DFT results

Within r²SCAN, the (11$\bar{2}$0) surface plane of V$_{3}$Cr$_{4}$ in R3m (6.1 Å slab) is found to have a surface energy per unit area of 3.33 J m-2.

Within r²SCAN, Bi incorporated on the Tl sublattice (Bi$_{Tl}$) in TlTe in C2/c (site fraction 1/16) (remark: doubtful: the k-mesh, or the interpolation on it, may be too coarse) is found to have a substitutional energy of 0.50 eV.

The (100) surface plane of Ni$_{8}$SnAs$_{2}$ in P$\bar{1}$ (8.2 Å slab) was studied in r2SCAN+rVV10, where its workfunction equals 4.79 eV.

Within PBEsol, Fr$_{2}$TlAlF$_{6}$ in Fm$\bar{3}$m (remark: without LO-TO splitting) is found to have a highest-frequency Γ mode without LO–TO splitting of 517 cm-1.

The (101) surface plane of TiMo$_{2}$Ga$_{2}$ in P4/mbm (9.1 Å slab) was studied in r²SCAN (remark: doubtful: the cells may differ in a second way, such as a distortion that only some of them made, so their differences needn't come from the stated change), where its surface energy per unit area equals 2.42 J m-2.

Sr2Pd2Ga in C2/c was studied in r²SCAN, where its ΔH$_{f}$ equals -0.72 eV/atom.

Within PBEsol+U, Ni incorporated on the Pd sublattice (Ni$_{Pd}$) (10-fold site) in a sheet of Pd$_{5}$SnSe$_{2}$ (site fraction 1/20) (remark: doubtful) is found to have a workfunction of 4.82 eV.

A neutral Se vacancy (site 3 of 6) in a sheet of In4Se3S (32-atom cell) was studied in HSE06 (remark: doubtful), where its ionisation energy equals 5.89 eV.